crystal; symmetry; case; theory; remark; result
Cu2 La1 Si2 Y1; -; (11-20)-oriented film, roughly 8 angstroms thick, using the ordered phase's crystallographic axes, outermost copper atoms replaced by gold; r²SCAN; -; DOS within ~0.2 eV of EF 0.434 states/eV per atom
DyS; Fm-3m; -; r²SCAN; not the ground state; volume per atom 22.2 Å3/atom
Al7 Au2 Y3; R-3m; -; r²SCAN; -; DOS within ~0.4 eV of EF 0.348 states/eV per atom
Ba2 Mn1 O4; I4/mmm; Pb_Ba, 1 of 10 replaced; r²SCAN; not the ground state; energy of substitution 3.84 eV
beta-UCdO₄; -; neutral U_Cd, simulation box of 24 atoms; HSE; -; "calculated ε(lowest unoccupied) − ε(highest occupied) 0.020 eV; net spin magnetisation per cell 4 Bohr magnetons; largest on-site spin moment 1.083 Bohr magnetons"
RhNi3Al4; P4/mmm; Co substituting for Ni (site 1 of 2), 1 in 12; N12; -; DOS within ~0.4 eV of EF 0.470 states/eV per atom
Ir1 Nb3 Pt2; P4/mmm; -; OFR2; -; DOS within ~0.2 eV of EF 0.674 states/eV per atom
F6 Fr3 Ir1; Fm-3m; -; HSE12s; -; calculated min. direct gap 4.242 eV
Co4 Sb2 Sc1; P4₂/mnm; (100) surface plane, 10.9-Å-thick slab; LDA; -; calculated band gap 0.00 eV
Au1 Hf3 Sb2 Zr3; P-62m; (10-10) surface plane, 20.0-Å-thick slab; r²SCAN; -; "mean nearest-neighbour distance 2.860 Å; geometric slab thickness excluding atomic radii 18.29 Å; shortest nearest-neighbor distance 2.680 Å"
Nb2 Ni3; C2/m; -; r²SCAN; -; DOS within ~0.4 eV of EF 0.952 states/eV per atom
Cr1 Ni5 Rh2; Pbam; neutral V_Ni (site 3 of 3), simulation box of 32 atoms; GGA-PBEsol; -; "DOS within ~0.4 eV of EF 1.498 states/eV per atom; DOS spin polarization near EF -6.83 %; largest on-site spin moment 0.331 Bohr magnetons"
Ca1 O6 Pb1 Ti2; Amm2; neutral Tiᵢ, 40-atom host supercell, chemical potentials taken from the elemental phases; GGA-PBEsol; -; E_form 1.93 eV
Mg3 S4 Se2 Zn3; Cm; neutral Mg_Se (next to 1 Mg and 3 Zn), simulation box of 36 atoms; HSE; -; "calculated widest DOS gap near the Fermi level EF 1.704 eV; calculated ε(lowest unoccupied) − ε(highest occupied) 1.704 eV"
Hg5 Se1 Te4; Cm; -; vdW-DF3-opt2; -; calculated band gap 0.00 eV
Bi1 C4 Y8; C2/m; (110) surface plane, 3.5-Å-thick slab; optB88-vdW; doubtful: it includes the strain energy of another functional's geometry; E_surf 1.27 J m-2
Au3 Sb2; R-3m; As_Sb, 1 of 14 replaced; r²SCAN; -; energy of substitution 0.40 eV
Ag1 Zn5; P-62m; neutral V_Zn (next to 2 Ag and 10 Zn), simulation box of 36 atoms; GGA-PBEsol; -; DOS within ~0.4 eV of EF 0.200 states/eV per atom
Ge3 Si1 Sn6; Imm2; -; PET-OMAD-S (machine-learned potential); -; "isotropic aggregate VP 3.766 km s⁻¹; transverse sound velocity vt of the polycrystalline aggregate 2.006 km s⁻¹; Debye temperature derived from elastic moduli 217.1 K"
Cu1 Ir1 Sr1 Zn1; R3m; (11-20) surface plane, 8.6-Å-thick slab; r2SCAN+SOC; -; WF 3.53 eV
O6 Ta1 Ti2; P-31m; -; PBEsol+DMFT; -; "largest long-lived d-shell local moment in the paramagnetic state 0.290 Bohr magnetons; maximum short-time (τ = 0) d-shell moment 1.242 Bohr magnetons; effective mass enhancement 1.484"
Ca1 Cu2 Mg2; I4/mmm; Zn_Cu, 1 of 10 replaced; HSE12s; -; DOS within ~0.4 eV of EF 0.403 states/eV per atom
Al3 Ga1 In1 P5; P1; Ge_Al (site 2 of 3), 1 of 12 replaced; LDA; doubtful: it includes the strain energy of another functional's geometry; energy of substitution 1.97 eV
Au1 Ga1 Zr1; P3m1; neutral Au_Zr, simulation box of 54 atoms; r²SCAN; -; "mean radial displacement of the defect's first coordination shell (positive outward) -0.004 Å; maximum host-atom displacement 0.157 Å"